First-principles data

Within DFT (r2SCAN), the (101) surface of Mg5In2Ga (I4/mcm) is found to have a WF of 3.84 eV.
A (1 1 1) slab of uranium trisilicide (USi3) (Pm-3m) was studied in DFT (r2SCAN), where its WF equals 3.83 eV.
A (1 1 0) slab of scandium monosilicide (ScSi) (I4_1/amd) was studied in DFT (r2SCAN), where its WF equals 4.02 eV.
Within DFT (r2SCAN), ScCuAl4(1 1 8) surface (I4/mmm) is found to have a WF of 4.16 eV.
Within DFT (r2SCAN), Na4Au2O(2 0 3) surface (P4/nmm) is found to have a WF of 2.50 eV.
Within DFT (r2SCAN), the (01-13) surface of ScMo2C2H (P-3m1) is found to have a WF of 3.81 eV.
Within DFT (r2SCAN), ZrMoN2(0 1 1) surface (Pnma) is found to have a WF of 2.68 eV.
Within DFT (PBEsol), Ti2BS(10-14) surface (R-3m) is found to have a WF of 4.06 eV.
The (210) surface of ScTiRu2 (P4/mmm) was studied in DFT (PBEsol), where its WF equals 3.82 eV.
Within DFT (r2SCAN), Ba2PbBiO6(1 0 -1) surface (C2/m) is found to have a WF of 3.93 eV.
The (100) surface of NbV2 (Fd-3m) was studied in r2SCAN+rVV10, where its WF equals 3.95 eV.
Within DFT (r2SCAN), CaHf3B8(0001) surface (P6/mmm) is found to have a WF of 3.10 eV.
The (110) surface of Hf2TaPt6 (Cmcm) was studied in DFT (r2SCAN), where its WF equals 4.46 eV.
Within DFT (r2SCAN), a (1 0 -1) slab of titanium dicarbide (TiC2) (C2/c) is found to have a WF of 3.66 eV.
PtHg4(1 0 0) surface (Im-3m) was studied in DFT (r2SCAN), where its WF equals 4.09 eV.
ErPtGa5(1 1 2) surface (P4/mmm) was studied in DFT (r2SCAN), where its WF equals 4.37 eV.